Calculated properties

compound; symmetry; system; theory; remark; result
ordered Hf0.5Zr0.5O2; Pc; tungsten–hydrogen complex (W_{Hf}–H_{i}), net spin 1 μB at charge +2 and 2 μB at charge +1, in a metastable form at charge +2; HSE06 hybrid DFT; "the pair isn't bound at some charges; such barriers missed their lab check, and real ones can be far lower"; "classical capture barrier from the configuration-coordinate curves (electron capture at charge +2) 0.87 eV; Marcus capture barrier (electron capture at charge +2) 0.79 eV"
wz-ZnO with Ge and compensating vacancies on 2.08% and 2.08% of the cation lattice sites, respectively; -; stress-free, one quasi-random Zn46GeO48 cell, single domain; r2SCAN+rVV10; -; "clamped-ion piezoelectric constant e33 -0.66 C/m²; internal-strain part of the piezoelectric constant e33 1.98 C/m²; clamped-ion elastic constant C33 310 GPa"
the gas-phase dissociative ionization e⁻ + La(SiMe3)Cl2 → LaCl2 + SiMe3⁺ + 2 e⁻; -; -; r2SCAN-D4//ωB97X-D3(BJ); not checked against measurements; thermochemical threshold energy at 0 K 8.43 eV
Nb2O5 glass; -; reaction Nb-O + HBr → Nb-Br + H-O of one molecule with one Nb-O bond, at one 2.15 Å bond picked for a low product, with the attacked Nb bonded to 6 O, and the leaving O to 3 Nb at angles of 100° and 103° to the bond; rev-vdW-DF2 on r2SCAN+rVV10 geometries; "the same calculation in r2SCAN+rVV10 missed its lab check on reaction energies; a learned potential made the glass; other bonds change too; the search is unsure in glasses with a metal; the molecule splits at another bond first; the attacked bond doesn't fully break"; reaction energy (from the free gas and the empty glass, negative if favourable) -0.55 eV